Computed values

formula; case; theory; remark; result
(101)-oriented α-cristobalite SiO2 with a single-silanol surface concentration of 4.9 × 10¹⁴ cm⁻²; "surface O atom (bonded to Si, and to Hf of the adsorbate; 0.3 Å below the adsorbate-free surface's top heavy atom) beside the adsorbed product of the step O-Hf(NEt2)3* → O-Hf(NHEt)(NEt2)2* + CH2=CH2 (earlier: Hf(NEt2)4 binds at O-H and loses NEt2 as HNEt2), adsorbate coverage of 0.61 per nm²"; r2SCAN ΔSCF on r2SCAN+rVV10 geometries; "its lab check passed, but had no case like this; the product may have lower forms"; "core-level O 1s binding energy (from the vacuum level of the adsorbate-free surface, calibrated to one measured line) 536.33 eV; core-level O 1s binding-energy shift (relative to the substrate's own line) -1.64 eV; initial-state part of the O 1s shift (relative to the substrate's own line) -0.95 eV; final-state (screening) part of the O 1s shift (relative to the substrate's own line) -0.69 eV"
hydroxylated monoclinic (-111) HfO2 with surface densities of 2.3 × 10¹⁴ cm⁻² terminal OH, 2.3 × 10¹⁴ cm⁻² bridging OH and 2.3 × 10¹⁴ cm⁻² H2O; "O atom (in CHO2; bonded to C; accepting 3 H bonds from O) of reacted HCOOH (split into CHO2 (on Hf) and H (on O)), adsorbate coverage of 0.76 per nm²"; PBEsol ΔSCF on r2SCAN+rVV10 geometries; "its lab check passed, but had no case like this; other products may be lower"; "core-level O 1s binding energy (from the vacuum level of the adsorbate-free surface, calibrated to one measured line) 536.98 eV; core-level O 1s binding-energy shift (relative to the substrate's own line) 2.09 eV"
amorphous Al2O3 with 7.2 F atoms/nm²; "surface O atom (bonded to Al, and to W of the adsorbate; level with the adsorbate-free surface's top heavy atom) beside intact adsorbed WF6, adsorbate coverage of 0.90 per nm²"; PBEsol ΔSCF on r2SCAN+rVV10 geometries; "its lab check passed, but had no case like this; one small patch, and a learned potential made the glass; the surface is metastable, as it has a lower form; a bond of the surface opens; less sure, as electrons probably drifted into a level that the hole pulls down"; "core-level O 1s binding energy (from the vacuum level of the adsorbate-free surface, calibrated to one measured line) 538.93 eV; core-level O 1s binding-energy shift (relative to the substrate's own line) 1.19 eV"